First-principles data

vdW-DF-cx gives a neutral nitrogen-site vacancy (V_N) (3-fold site) in N6Sr (Fddd) (56-atom cell) a net spin magnetic moment per cell of 1 Bohr magnetons and a maximum site-projected spin moment of 0.428 Bohr magnetons.
HSEsol predicts that a (110)-oriented film of SnZr8 (about 14 Å thick ({100} on the underlying cubic axes), with Ti for the outermost Zr) (remark: doubtful) has a WF of 3.62 eV.
DD-r2SCANH gives Li2BaMnV2O8 (P-3) a theoretical widest gap in the density of states around EF of 4.666 eV, a theoretical HOMO-LUMO energy gap ΔEHL of 4.666 eV and a maximum site-projected spin moment of 4.468 Bohr magnetons.
PET-OMat-S (machine-learned potential) gives FeMn2Sn (Cmcm) a shear modulus (VRH average) of 59.80 GPa, a VRH Young's modulus of 139.7 GPa, a maximum phonon frequency at Γ (simulation cell) of 262.8 1/cm, an energy of mixing ΔE_mix (reference states: Mn3Sn and Fe3Sn, both in space group P63/mmc) of 3.774 meV per atom, a Poisson's ratio from the Hill-averaged bulk and shear moduli of 0.168 and a longitudinal wave velocity of the polycrystalline aggregate of 4.306 km/s.
DFT-HSE06 predicts that scandium(III) telluride (P-1) has a theoretical widest gap in the density of states around EF of 0.838 eV and a theoretical HOMO-LUMO energy gap ΔEHL of 0.838 eV.
PET-MAD-S 1.6 (machine-learned potential) gives the Ge6HfV6(10-11) surface (P6/mmm) (7.8 Å film) a specific surface energy of 2.01 J/m2.
DFT-PBEsol predicts that a neutral I vacancy (site 3 of 4) in Rb2FeI4 (P21) (28-atom cell, from the pure elements) has a formation enthalpy of 2.12 eV.
DFT-r2SCAN gives CaNi3 (R-3m) (remark: doubtful) a net spin moment of 0.23 Bohr magnetons per atom.